formula & space group & system & method & remark & result & lab value \\
\hline
CrErTeO$_6$ & P$\bar{3}$1c & (10$\bar{1}$2)-oriented surface & r²SCAN+U & 4f levels left out & ionization potential 5.39 eV & - \\
O3-ScNaO$_2$ & - & - & r2SCAN & - & electronic permittivity by r2SCAN 3.56 & - \\
Bi$_2$AgSe$_3$Cl & C2/m & - & r²SCAN+rVV10 & - & density 7.04 g/cm³; energy above competing phases 32 meV/atom; cohesive energy 3.04 eV/atom & - \\
NbTe4Br & P-1 & wavelength: 355, thickness: 2000, diameter: 50, bias: 3, gap: HSE06, bands: semilocal & a photodiode's simulation (drift-diffusion, with HSE06's gap and AMSET on r²SCAN's bands) & - & photodiode bandwidth 0.76 GHz; quantum efficiency at 355 nm 100 %; bandwidth-efficiency product 0.76 GHz; saturation current density 66.3 A/cm² & - \\
CaMg2N2 & P-3m1 & - & TASK & - & theoretical excess of the least direct gap over the band gap in TASK 0.14 eV & - \\
Pt$_2$Nb & Immm & (110)-oriented surface & r2SCAN & - & work function 4.86 eV & - \\
WCa$_2$SrN$_4$ & Pbca & - & r2SCAN & - & theoretical least direct gap 3.05 eV & - \\
WMo2O6 & P42/mnm & (210) surface & r2SCAN & - & surface energy 1.36 J/m² & - \\
Cd$_2$Na$_7$ & P$\bar{3}$m1 & - & r²SCAN+rVV10 & - & net moment 0.00 μB per atom & - \\
TiScO & Imma & - & r2SCAN & - & shear modulus 81 GPa; Young's modulus 204 GPa & - \\
AlPtY & Pnma & - & r2SCAN & - & net moment 0.00 μB per atom & - \\
TaMnPd6 & P4/mmm & (001) surface & r2SCAN & - & surface energy 1.64 J/m² & - \\
KOH & P21/c & - & optB86b-vdW & - & net moment 0.00 μB per atom & - \\
scheelite-type zirconium(IV) silicate & - & - & HSE06 & - & theoretical least direct gap 6.11 eV; theoretical band gap with spin-orbit coupling 6.00 eV & ZrSiO4 (body-centred tetragonal, I41/amd): band gap 6.5 eV (approximate experimental value) \\
CaAg2Ge2 & I4/mmm & - & anisotropic Eliashberg theory in r²SCAN & - & superconducting temperature by anisotropic Eliashberg theory in r2SCAN, with any correction for spin-orbit coupling 0.0 K & - \\
Nb$_8$SrO$_{14}$ & Pbam & (100)-oriented surface & r2SCAN & - & work function 5.20 eV & - \\